Computed values

crystal  system  method  remark  result
non-crystalline InGaZnO4  In atom (bonded to 6 O; 3.64 Å from the defect) at an O vacancy (charge 0; the missing O was bonded to 1 In, 1 Ga and 1 Zn; nearest metals Ga at 1.7 Å, Zn at 1.8 Å, In at 2.4 Å, Zn at 3.2 Å and In at 3.4 Å)  HSE06 on r²SCAN geometries  such values missed their lab check, which had only other elements; a learned potential made the glass  QCC C_Q for In-115 -127 MHz
amorphous oxide with a metal composition of In:Ga:Zn = 2:1:1  In atom (bonded to 5 O; to 6 O without the defect; 3.91 Å from the defect) at an O vacancy holding one H (charge +1; as H on metal; the missing O was bonded to 2 Ga and 1 Zn; nearest metals Ga at 1.9 Å, Zn at 1.9 Å, Ga at 2.4 Å, Ga at 2.4 Å and Ga at 3.4 Å)  LAK on r²SCAN geometries  such values missed their lab check, which had only other elements; a learned potential made the glass  QCC C_Q for In-115 293 MHz
amorphous oxide with a metal composition of In:Ga:Zn = 4:2:3  In atom (bonded to 5 O; 3.70 Å from the defect) at an O vacancy holding one H (charge +1; as H on metal; the missing O was bonded to 1 In, 1 Ga and 2 Zn; nearest metals Zn at 1.8 Å, Zn at 2.1 Å, In at 2.5 Å, Ga at 2.9 Å and Zn at 3.4 Å)  LAK on r²SCAN geometries  such values missed their lab check, which had only other elements; a learned potential made the glass; the sign means little, as η is near 1  QCC C_Q for In-115 146 MHz
amorphous oxide with a metal composition of In:Ga:Zn = 10:1:1  In atom (bonded to 5 O; 2.71 Å from the defect) at interstitial H (charge -1; as a hydroxyl; nearest metals In at 2.6 Å, In at 2.7 Å, In at 2.7 Å, In at 2.8 Å and In at 2.9 Å)  LAK on r²SCAN geometries  such values missed their lab check, which had only other elements; a learned potential made the glass; it may ionize in a larger cell; metals trap two of the electrons, and in HSE06 such forms are almost never as stable as charge +1  QCC C_Q for In-115 -321 MHz
amorphous oxide with a metal composition of In:Ga:Zn = 3:1:2  In atom (bonded to 6 O at 2.07 to 2.49 Å), non-defective cell, melt-quench realization 3  LAK on r²SCAN geometries  such values missed their lab check, which had only other elements; a learned potential made the glass  QCC C_Q for In-115 280 MHz
amorphous oxide with a metal composition of In:Ga:Zn = 2:2:1  In atom (bonded to 5 O; 2.69 Å from the defect) at interstitial H (charge +1; as a hydroxyl; nearest metals Zn at 2.4 Å, In at 2.6 Å, In at 2.7 Å, Zn at 2.8 Å and Ga at 2.9 Å)  r2SCAN meta-GGA  such values missed their lab check, which had only other elements; a learned potential made the glass  QCC C_Q for In-115 -155 MHz; asymmetry parameter η of the electric field gradient tensor 0.46
amorphous oxide with a metal composition of In:Ga:Zn = 3:1:1  In atom (bonded to 5 O at 2.06 to 2.27 Å), non-defective cell, melt-quench realization 3  HSE06 on r²SCAN geometries  such values missed their lab check, which had only other elements; a learned potential made the glass; the sign means little, as η is near 1  QCC C_Q for In-115 255 MHz
amorphous oxide with a metal composition of In:Ga:Zn = 1:1:4  In atom (bonded to 5 O; 3.69 Å from the defect) at interstitial H (charge -1; as H on metal; nearest metals Zn at 1.6 Å, Zn at 2.0 Å, Zn at 2.5 Å, Zn at 2.7 Å and Zn at 3.1 Å)  r2SCAN meta-GGA  such values missed their lab check, which had only other elements; a learned potential made the glass; usually not the lowest form at this charge  QCC C_Q for In-115 -208 MHz; asymmetry parameter η of the electric field gradient tensor 0.38
amorphous oxide with a metal composition of In:Ga:Zn = 2:1:2  In atom (bonded to 6 O at 2.09 to 2.61 Å), non-defective cell, melt-quench realization 3  r²SCAN with semicore states  such values missed their lab check, which had only other elements; a learned potential made the glass  QCC C_Q for In-115 -251 MHz